delafossite copper gallium oxide, +1.12% shear deformation between [1-100] and [0001] by GGA-PBEsol => me* 0.47 m0
TaRu2CrN4 in R3m, rhombohedral by r²SCAN => magnetic moment per atom 0.38 μ_B/atom
C7H8N4S in P21, -3% biaxial strain in the (001) plane by r²SCAN+D4 => calculated minimum direct band gap 2.971 eV
ordered Ta0.1Nb0.9 in P4/mmm, tetragonal, -1% equibiaxial strain in (001) by r²SCAN (remark: doubtful) => ΔE vs. the undeformed cell 2.289 meV/atom
anticotunnite lithium oxide, -1.5% equibiaxial strain in (100) by HSE => calculated minimum direct band gap 7.884 eV, harmonic average of the effective mass of holes over crystal directions 1.425 m0, ΔE vs. the undeformed cell 2.541 meV/atom, direction-averaged in-plane stress σip (positive for tension) -2.978 GPa
CuAg3Au3In5 in P3m1, trigonal by r²SCAN => heat of formation -0.03 eV per atom
C5H3I2N in Fmm2, orthorhombic, at 3 GPa by rVV10 => harmonic average of the effective mass of holes over crystal directions 0.755 m0
Rh3Pt4 in Immm, at 8 GPa by GGA-PBEsol => electronic density of states near the Fermi level (within about 0.2 eV) 1.675 states/eV per atom
MnCo2Ni9 in P4/mmm, tetragonal by GGA-PBEsol => atomic volume 10.6 Å³ per atom
PbSnTe2 in P-1, P-1 order by LDA (remark: doubtful: it includes the strain energy of another functional's geometry) => E − E(Amm2 ordering) 0.320 meV/atom
NbPdSi in Pnma, orthorhombic, -1% equibiaxial strain in (001) by r²SCAN+SOC => electronic density of states near the Fermi level (within about 0.4 eV) 0.528 states/eV per atom
Ca2HfTiO6 in I4/m, tetragonal by GW (G₀W₀@r²SCAN) => calculated minimum direct band gap 4.914 eV
NdSe3 in Cmcm, orthorhombic, fixed NdTe3 cell by rev-vdW-DF2 => average nearest-neighbor distance ⟨dNN⟩ 3.031 Å, mean radius of the first coordination shell around the selenium site 3.120 Å
Pb2Sn2HgS5 in Cm, monoclinic by HSEsol (remark: doubtful) => harmonic average of the effective mass of holes over crystal directions 0.578 m0
In2Ga2SeTe3 in R3m, rhombohedral by AM05 => calculated bandgap energy 0.00 eV
NbMoCo8Al2 in P3m1, trigonal by HSE (remark: doubtful) => heat of formation -0.14 eV per atom
Ni2In-type calcium hydride, initial space group P63/mmc by HSE => calculated bandgap energy 1.53 eV
TaNb3As2Bi2 in Cm, monoclinic by GGA-PBEsol => atomic volume 19.7 Å³ per atom
SrHfTeO6 in P312, trigonal by N12 => calculated minimum direct band gap 3.076 eV
epsilon-dititanium nitride, [001] axis strained uniaxially by -4.5% by r²SCAN => average transverse strain 0.946 %
Li2Ta2SeS3 in P3m1, trigonal by GGA-PBEsol => heat of formation -1.28 eV per atom
Co5Ge3 in Cmmm by GAM (remark: doubtful: it includes the strain energy of another functional's geometry) => heat of formation -0.24 eV per atom
Ta3CoNi2Si3 in P3m1, trigonal by MN15-L => electronic density of states near the Fermi level (within about 0.2 eV) 0.563 states/eV per atom
Zr3VSe8 in R-3m by r²SCAN+rVV10 => atomic volume 25.2 Å³ per atom